gaseous SiOBr2, name: dibromooxosilicon | B2GP-PLYP-D3(BJ)//ωB97X-D3(BJ) | IP_vert: 10.97 eV | IP_ad: 10.42 eV
isolated system of one neutral nitrogen atom and one neutral barium atom, lowest electronic state found, head-on collision, by centre-of-mass energy | scalar-relativistic PBE0 (remark: not checked against measurements) | minimum internuclear distance at a collision energy of 1 eV: 1.524 Å | minimum internuclear distance at a collision energy of 3 eV: 1.455 Å | minimum internuclear distance at a collision energy of 10 eV: 1.317 Å | minimum internuclear distance at a collision energy of 30 eV: 1.142 Å | minimum internuclear distance at a collision energy of 100 eV: 0.914 Å | minimum internuclear distance at a collision energy of 300 eV: 0.680 Å
gaseous AlCl3(PMe3), name: trichloro(trimethylphosphine)aluminium | ωB97M-V//ωB97X-D3(BJ) (remark: not checked against measurements; the ion is at best metastable; a dipole-bound anion wouldn't show in this basis) | adiabatic electron affinity for forming the anion as weakly bound fragments: 0.00 eV
amorphous In-Zn oxide (In:Zn = 1:3), O atom (neighbours Zn at 1.92 Å (which has 3 O), Zn at 2.05 Å (4 O), Zn at 2.06 Å (4 O), In at 2.18 Å (5 O); 2.78 Å from the defect) at an O vacancy (charge +2; the missing O was bonded to 4 Zn; nearest metals Zn at 2.4 Å, Zn at 2.5 Å, Zn at 2.5 Å, Zn at 2.6 Å and Zn at 2.8 Å), 1 eV broadening, energy scale calibrated to ZnO's measured peak | r2SCAN with a full core hole (remark: not checked against measurements; a learned potential made the glass) | O K-edge XAS peak cross-section (1st of 4 peaks): 1.08 Mb | maximum cross-section σ_max of O K-edge absorption peak 2 of 4: 0.52 Mb | σ_abs at the 3rd of 4 O K-edge peaks: 0.51 Mb | photoabsorption cross-section σ at O K-edge peak 4 of 4: 0.47 Mb
Cu_4 cluster on the clean TaC(100) surface, lowest form found, unreacted with the surface | RPBE (remark: the same calculation in r2SCAN+rVV10 missed its lab check) | −E_form per atom of the adsorbed cluster, relative to isolated adatoms (positive = stable): 0.62 eV | detachment energy of one atom to an isolated adatom: 0.85 eV | formation energy per atom with respect to bulk metal: 0.66 eV | binding energy per atom relative to free atoms (positive = bound): 2.37 eV | fragmentation energy into adsorbed clusters of 2 and 2 atoms: 0.72 eV
copper incorporated at one Al lattice site 1.1 Å beneath the Al₃Ta(110) surface (Al-terminated) | rev-vdW-DF2 | perpendicular height of copper measured from the outermost atoms of the clean surface: -1.00 Å | off-center displacement of Cu: 0.05 Å | distance from the copper atom to its nearest aluminum neighbor: 2.62 Å | distance from the copper atom to its nearest tantalum neighbor: 2.78 Å | net Bader charge of Cu: -0.73 e | maximum atomic displacement d_max in the host: 0.11 Å
TiO₂ in its anatase form, (112) film at +2% biaxial strain, space group C2/c, the ideal anatase cell's axes a ≤ b | DFT (LDA) (remark: not checked against measurements) | cell length a: 3.751 Å | unit-cell dimension b: 3.751 Å | cell parameter along the c axis: 9.574 Å | volume per formula unit: 33.64 Å^3 | largest deviation of α, β or γ from 90°: 2.0 degrees
a-InGaZnO₄ at a low density of 5.53 g/cm³, Zn atom (bonded to 4 O; 3.70 Å from the defect) at interstitial H (charge +1; as a hydroxyl; nearest metals Zn at 2.4 Å, Ga at 2.6 Å, Ga at 2.6 Å, In at 3.1 Å and Zn at 3.2 Å) | LAK on r2SCAN geometries (remark: such values missed their lab check; a learned potential made the glass) | QCC C_Q for Zn-67: -21.6 MHz
non-crystalline SiO₂ with 4.1 surface OH groups per square nanometer, reaction O-H* + Ti(NMe2)4 → O-Ti(NMe2)3* + HNMe2 (Ti(NMe2)4 = tetrakis(dimethylamido)titanium), 1.45 nm² cell, gas at 10 Pa | transition-state theory on HSE06-D3(BJ)//r2SCAN+rVV10 (remark: r2SCAN+rVV10 missed its lab check on sticking probabilities; a higher saddle may lie on the way; an unconfirmed saddle; one patch of a glass that a learned potential made; the saddle may be that of another motion; the slab has a lower form; with estimated vibrations) | base-10 logarithm of the per-site net rate in s⁻¹ at 150 °C, assuming no competing reactions: 4.2 | base-10 logarithm of the per-site net rate in s⁻¹ at 250 °C, assuming no competing reactions: 4.2 | base-10 logarithm of the per-site net rate in s⁻¹ at 350 °C, assuming no competing reactions: 3.3 | base-10 logarithm of the per-site net rate in s⁻¹ at 450 °C, assuming no competing reactions: 2.1
2H-WSe2 (P63/mmc), interstitial Na | r2SCAN+rVV10 with HSE06 band edges (remark: a lower state may be missing) | maximum stable charge state: 1 e | lowest stable charge state: 0.00 e
clean (0001)-oriented α-Al₂O₃ surface, Zn atom (bonded to 2 C, and to O and Al of the surface) of intact adsorbed ZnEt2, coverage 0.73 per nm² | r2SCAN+rVV10 (remark: at best metastable, as a reacted form is lower) | smallest bond length d(Zn–C): 2.02 Å | d_max(Zn–C): 2.18 Å | d(Zn–O_surf): 1.95 Å | d(Zn–Al_surf): 2.71 Å | perpendicular height above the outermost heavy atom of the adsorbate-free substrate: 1.6 Å
the gas-phase oxidative addition IrH(CO)3 + H2 → IrH3(CO)3 | transition-state theory with Eckart tunneling on PBE0-D3(BJ)//ωB97X-D3(BJ) (remark: the same calculation in ωB97M-V missed its lab check on rates; may be far slower at low pressure) | log10 of the high-pressure-limit rate constant (cm³ molecule⁻¹ s⁻¹) at 100 °C: -10.7 | log10 of the high-pressure-limit rate constant (cm³ molecule⁻¹ s⁻¹) at 200 °C: -10.6 | log10 of the high-pressure-limit rate constant (cm³ molecule⁻¹ s⁻¹) at 300 °C: -10.5 | log10 of the high-pressure-limit rate constant (cm³ molecule⁻¹ s⁻¹) at 400 °C: -10.4
first transition state in the aqueous cleavage of the Si-C bond of SiF3-CH3 (a cluster model of a low-k organosilicate) by HF, 1 further explicit water, etchant at 1 mol/L, associative path; at this point: Si-F forms and H transfer | ωB97M-V/SMD//B3LYP-D4 | Si–C(leaving group) Wiberg bond index: 0.82 | IAO atomic charge at the Si centre: 1.97 e | charge of the departing C atom in the intrinsic atomic orbital basis: -0.94 e | Wiberg bond order of the Si–F bond being formed: 0.27
β-Ga2O3 (C2/m), Ge on Ga's site next to interstitial H, in its lowest form at each charge | DFT-r2SCAN (remark: not checked against measurements) | relaxation volume of the defect with charge 0: 3.9 Å^3 | rate of change of formation energy with (001) in-plane biaxial tensile strain at charge 0: -14 meV/% | formation energy change per unit tensile strain under [100] uniaxial stress, defect charge 0: -40 meV/%
pristine W(110), H2O adsorbed on a full inhibitor layer of butylphosphonic acid (bound by BuPO3H2 → PC4H10O3* + ½ H2; 5.4 per nm²), 1.48 nm² cell | rev-vdW-DF2//r2SCAN+rVV10 (remark: r2SCAN+rVV10 missed its lab check on layers' densities and losses) | adsorption energy for molecular (undissociated) adsorption, negative if favorable: -0.15 eV
CH₂NC(ads) on the mixed Ni–Si termination of NiSi(010) (unit cell edges b < a < c) | RPBE//rev-vdW-DF2 (remark: the same calculation in rev-vdW-DF2 missed its lab check) | formation energy relative to CH₄(g), NH₃(g) and H₂(g): 3.69 eV
freestanding HfO₂ membrane with (101) faces and 2 cation layers, derived from the tetragonal P42/nmc polymorph, indexed on a 3.6 × 3.6 × 5.2 Å cell, with 4 H2O taken up on each face per 45 Å² cell | r2SCAN+rVV10 (remark: this method missed its lab check; it may have no barrier to the lower form; only metastable) | surface energy σ (mean of both faces, relative to the crystal and free H2O at 0 K): -0.32 J m-2 | total-energy change on adsorption per H₂O added to the pristine slab (negative if stabilizing): -1.254 eV
Be-substituted rocksalt MgO (4 Be_Mg per 16-f.u. cell), one quasi-random cell, (001) film at +2% biaxial strain, space group P1, pseudocubic axes a ≤ b, single domain at 0 K and fixed strain | DFT (LDA) (remark: the same calculation in r2SCAN+rVV10 missed its lab check; r2SCAN+rVV10 misses the rise in permittivity seen in real (Be,Mg)O films) | minimum eigenvalue of the total (electronic + ionic) dielectric tensor: 8.52 | intermediate principal component of the diagonalized static dielectric tensor: 10.2 | largest principal static dielectric constant: 12.0
H₂O adsorbed on the Si-terminated CoSi₂(111) surface | detailed balance with unit sticking on rev-vdW-DF2 (remark: this method missed its lab check on binding energies) | log10(k_des/s⁻¹) at 200 °C: 12.0 | log10(k_des/s⁻¹) at 300 °C: 12.5 | log10(k_des/s⁻¹) at 400 °C: 12.8
non-symmetric 44° grain boundary on (1 0 1)_1/(4 3 -5)_2 in Ru₂Al₃ of the Os₂Al₃ type | RPBE (remark: not checked against measurements) | grain boundary energy (γgb): 1.43 J m-2
aqueous-phase scission of the silicon–germanium bond in SiH(SiH₃)₂-GeH₃ (a molecular model for SiGe) by the F⁻ ion, 3 further explicit waters, etchant at 1 mol/L, associative path | PBE0-D3(BJ)/SMD//B3LYP-D4 (remark: this method missed its lab check; the change with temperature is unreliable; ωB97M-V's barriers for Ge and SiGe are far above those from measured etch rates) | per-bond log10 TST rate (rate in s⁻¹) for 1 M etchant at T = 80 °C: -4.3
Ru(acac)2(CO)₂/Al(CH₃)₃ thermal ALD process for Ru on Ru(0001), doses: 10 Pa for 2 s then 100 Pa for 10 s, with 5 s purges, acac: acetylacetonate | a mean-field microkinetic model on optB88-vdW//rev-vdW-DF2 (worse than guessing on published processes) (remark: this model missed its lab check; the model has no sink for the precursor's carbon, so any that stays limits growth; no growth of Ru, with solid C favoured; that may be false, as this functional puts deposition too far uphill) | net Ru GPC at 100 °C: 0.00 atoms/nm² | net Ru GPC at 200 °C: 0.00 atoms/nm²
aqueous wet-etch step in which water, with help from H₃PO₄, breaks the Si-F bond of the fluorinated SiO₂ model cluster Si(OSiH₃)₃-F, 3 further explicit waters, etchant at 1 mol/L, associative path | PBE0-D3(BJ)/SMD//B3LYP-D4 (remark: this method missed its lab check; in ωB97M-V/SMD it lies below a neighboring minimum, so is no barrier from that side) | relative Gibbs energy of TS2 (hydrogen transfer, 25 °C, separated reactants as zero): 52.7 kJ/mol
bare Cu(111) surface, surface Cu atom (bonded to 9 Cu, and to P of the adsorbate; 0.1 Å above the adsorbate-free surface's top heavy atom) beside intact adsorbed PCl3, coverage 1.14 per nm² | PBEsol ΔSCF on r2SCAN+rVV10 geometries (remark: its lab check passed, but had no case like this; at best metastable, as a reacted form is lower) | BE(Cu 2p3/2) relative to the Fermi edge with single-line experimental calibration: 933.28 eV | Cu 2p3/2 relative binding energy (substrate line set to zero): 0.47 eV
wurtzite GaN containing 8.33 at.% lanthanum relative to total cations, (0001) film at 0% biaxial strain, one quasi-random Ga44La4N48 cell | DFT-PBEsol (remark: not checked against measurements) | a-axis lattice parameter: 3.253 Å | unit-cell edge c: 5.254 Å
4H-SiC, interstitial Rh atom, net spin 2 μB at charge +1 and 1 μB at charge 0, in a metastable form at charge 0 | DD-r2SCAN (remark: the spin is unsure) | E(+/0) - E_VBM: 1.57 eV | E_CBM - E(+/0): 1.93 eV
clean Si(001)-(2×1) surface, band of the antisymmetric Si-H stretch of SiH2 bonded to Ge and Si (one mode per cell) at the reacting site after the step Si2H6(g) → Si2H5* + H* (at neighbouring atoms of two dimers in one row (bare Si and bare Ge)), 2.4 nm² cell | DFT-PBEsol (remark: the product may have lower forms) | harmonic frequency: 2147 cm⁻¹
a single Cu adatom at a B step (with a triangular microfacet) of Co(0001) | RPBE (remark: the same calculation in r2SCAN+rVV10 missed its lab check on metal adatoms) | adsorption energy at the base of the step, with respect to an isolated atom (negative means binding): -2.941 eV
one Mo atom on free-standing monolayer 1T-SnS2 with two S vacancies, one in each face and as close as they can be, where it lands | r2SCAN+rVV10 | net Bader charge of Mo: 0.89 e | Hirshfeld atomic spin moment, Mo: 1.53 Bohr magnetons | net spin moment: 2 Bohr magnetons | distance of closest approach between Mo and S atoms: 2.27 Å | distance of closest approach between Mo and Sn atoms: 2.62 Å
HfF₄(100) slab, ligand transfer F* + HCl → Cl* + HF, which hands Cl to a top Hf atom (originally bonded to 6 F), 1.52 nm² cell | rev-vdW-DF2//r2SCAN+rVV10 (remark: r2SCAN+rVV10 missed its lab check on barriers) | activation energy from the adsorbed state: 0.54 eV | ETS − E_separated reactants: 0.01 eV | activation energy of the reverse reaction, measured from the adsorbed products: 0.12 eV | overall activation energy with desorption included, taken as the largest climb from any state to a later one: 0.78 eV
gas-phase dissociative electron attachment e⁻ + SiMe2Et → SiMe2 + C2H5⁻ | PBE0-D3(BJ)//ωB97X-D3(BJ) (remark: not checked against measurements) | minimum energy thermochemically required for the reaction at 0 K: 3.01 eV
GaAs, interstitial P atom, charge +1, no free-carrier scattering, 1e20 defects/cm³ | PBEsol (partly with r2SCAN force constants) + T-matrix and Boltzmann transport (remark: the same calculation in r2SCAN missed its lab check on dopants that give free carriers; the defect's scattering is probably a little low; from a small supercell, whose images affect the defect strongly) | average defect scattering rate of 0.5 THz phonons from the force-constant difference alone: 0.75 ns⁻¹ | average defect scattering rate of 1 THz phonons from the force-constant difference alone: 55 ns⁻¹ | average defect scattering rate of 1.5 THz phonons from the force-constant difference alone: 65 ns⁻¹ | average defect scattering rate of 2 THz phonons from the force-constant difference alone: 77 ns⁻¹ | average defect scattering rate of 3 THz phonons from the force-constant difference alone: 68 ns⁻¹ | average defect scattering rate of 4 THz phonons from the force-constant difference alone: 86 ns⁻¹